Computed values

Q: What does r²SCAN give for MnRhZn2 (I4/mmm)?
A: The interband ε2 (0.5 eV) is 16, the interband ε2 (0.75 eV) is 18, the interband ε2 (1 eV) is 9.8, the interband ε2 (1.25 eV) is 8.8, the interband ε2 (1.5 eV) is 12 and the interband ε2 (2 eV) is 19.

Q: What does r²SCAN give for Rb2TlCd2F7 (I4/mmm)?
A: The nearest neighbours (Cd–F) is 2.20 Å, the nearest neighbours (Rb–F) is 2.73 Å and the nearest neighbours (Tl–F) is 3.10 Å.

Task: estimate the r²SCAN+rVV10 result for La3AlTiSe7 (P63).
Answer: energy above hull 0.0 meV/atom, cohesive energy 5.29 eV/atom and density 5.63 g/cm³

Task: estimate the r²SCAN result for Sc8IrAl2 (Immm).
Answer: magnetisation 0.17 T and spin polarisation at Fermi level 32 %

Q: What does r²SCAN shifted to the HSE06 gap give for K4MgU3O12 (Im-3m)?
A: The refractive index at long wavelengths is 1.99, the electronic permittivity is 3.94, the refractive index at 589 nm is 2.04, the Abbe number is 24, the onset of direct absorption at 1 per μm is 4.36 eV and the calculated onset above band gap is 0.30 eV.

Q: What does r²SCAN+U give for Na3Li3Fe2F12 (Ia-3d)?
A: The mean spins with what they induce (Fe) is 5 μB.

Q: What does HSE give for CuAlF5 (Immm)?
A: The calculated least direct gap is 4.85 eV.

Task: estimate the r²SCAN result for Ta3AsTe3 (P63/m).
Answer: mean Bader basin volume (Ta) 15.7 Å³, mean Bader basin volume (As) 21.6 Å³ and mean Bader basin volume (Te) 31.6 Å³

Task: estimate the r²SCAN result for SrPd4As2 (Cmmm).
Answer: states at the Fermi level per eV per atom of its element (Sr 4d) 0.27, states at the Fermi level per eV per atom of its element (Pd 4d) 0.32, states at the Fermi level per eV per atom of its element (As 4s) 0.033 and states at the Fermi level per eV per atom of its element (As 4p) 0.43

Q: What does r²SCAN+rVV10 give for RbK2MnS4 (I-42m)?
A: The hole mass (in the ab plane) is 7.2 m_e and the hole mass (along c) is 18 m_e.

Q: What does r²SCAN give for SrCu4P2 (R-3m)?
A: The mean interband ε2 from 800 to 2500 nm is 5.8.

Task: estimate the r²SCAN result for SrCoIn6 (P4/mmm).
Answer: formation energy -0.20 eV per atom

Task: estimate the r²SCAN+U result for BaNi3FeO8 (C2/m).
Answer: electron density of states mass 5.1 m_e, effective density of conduction states at 300 K 2.9e+20 per cm³, distance to the next conduction band of its spin 0.00 eV, hole mass 3.2 m_e, hole density of states mass 5.9 m_e and effective density of valence states at 300 K 3.6e+20 per cm³

Q: What does r²SCAN give for BaIn2Ge2 (P-3m1)?
A: The colour CIELAB (L*) is 75, the colour CIELAB (a*) is -1, the colour CIELAB (b*) is -6 and the colour CIELAB (C*) is 6.

Task: estimate the r²SCAN result for Tm2Co2Al (Immm).
Answer: volume 17.8 Å³ per atom

Q: What does r²SCAN give for Sr3Pt8Sn (R3m)?
A: The volume is 19.6 Å³ per atom.

Task: estimate the r²SCAN result for Sr2PtCu (P21/m).
Answer: elastic constant (C46) 0.0 GPa

Task: estimate the r²SCAN result for Fr3TeF8 (I-42m).
Answer: distance to the next valence band of its spin 2.09 eV

Q: What does HSE give for NdV2O6(IO3) (Pbcm) (remark: 4f levels left out)?
A: The calculated band gap is 3.90 eV.

Task: estimate the r²SCAN result for La2EuH8 (Immm).
Answer: site moments (Eu) 6.58 μB

Q: What does r²SCAN+rVV10 give for KAm2Cl8 (P-1)?
A: The volume is 29.4 Å³ per atom.

Q: What does r²SCAN give for BaMgBe2F8 (C2/m)?
A: The field gradient Vzz (Ba) is -11.2 ×10²¹ V/m², the field gradient's asymmetry (Ba) is 0.01, the quadrupole coupling size (Ba) is 63.6 MHz, the highest NQR line (Ba) is 31.8 MHz, the field gradient Vzz (Mg) is -1.35 ×10²¹ V/m² and the field gradient's asymmetry (Mg) is 0.36.

Task: estimate the r²SCAN result for Mn3Pt (Pmmn).
Answer: sizes of spin moments (with spin-orbit coupling, Pt) 0.15 μB

Q: What does r²SCAN give for MnRhP2 (Pmc21)?
A: The elastic constant (C44) is 108 GPa, the elastic constant (C55) is 105 GPa and the elastic constant (C66) is 83.7 GPa.

Q: What does r²SCAN+rVV10 shifted to the HSE06 gap give for Cs2CeSc2S6 (C2/m)?
A: The calculated onset above band gap is 0.37 eV, the onset of direct absorption at 10 per μm is 3.03 eV, the direct absorption at 589 nm is 0.00 per μm and the efficiency of an ideal solar cell 0.5 μm thick by direct absorption is 7.0 %.

Task: estimate the r²SCAN+rVV10 result for C10H8Br2CdN2 (Pban).
Answer: shear modulus 6.0 GPa, Young's modulus 16.5 GPa, Poisson ratio 0.37, density 2.51 g/cm³, hydrostatic bulk modulus 17.3 GPa and universal anisotropy index 40

Q: What does r²SCAN give for Y3Rh2PtSn3 (P-62m)?
A: The formation energy is -1.00 eV per atom.

Task: estimate the r²SCAN result for CeMg2Si2 (P4/mmm).
Answer: nearest neighbours (Si–Si) 2.30 Å, nearest neighbours (Mg–Si) 2.76 Å and nearest neighbours (Ce–Si) 3.21 Å

Task: estimate the HSE result for KMnBr3 (Pnma).
Answer: calculated band gap 4.30 eV

Task: estimate the r²SCAN result for NbIrZn2 (F-43m).
Answer: energy above hull 21 meV/atom, cohesive energy 4.49 eV/atom, density 11.66 g/cm³ and formation energy with spin-orbit coupling -0.358 eV/atom

Task: estimate the r²SCAN result for Sc3Co2Cu (P4/mmm).
Answer: states at the Fermi level 0.55 per eV per atom

Q: What does r²SCAN give for Sc3CuGa5 (P-62m)?
A: The mean interband ε2 from 800 to 2500 nm is 30.